Computed values

| Crystal | Space group | Functional | E_f [eV atom⁻¹] |
|---|---|---|---|
| MoNAs | C2/m | r2SCAN | 0.02 |